First-principles data

(111) surface of copper, initially bare, with 1.5 nitrogen atoms added per square nanometer, recoil ejection of N from the surface, kick along the outward normal to the N atom, which has 3 N-Cu bonds to the surface and is outermost, 0.66 nm² cell at 0 K, one trajectory after a recoil of 3.786 eV by r2SCAN molecular dynamics => greatest force pulling the N back 3.85 eV/Å, rise of the N at the greatest force 0.44 Å, angle of its flight from the normal (as the N comes clear) 3 degrees, kinetic energy of its lateral motion (as the N comes clear) 0.00 eV, kinetic energy of the slab (as the N comes clear) 0.08 eV, largest displacement in the slab (as the N comes clear) 0.19 Å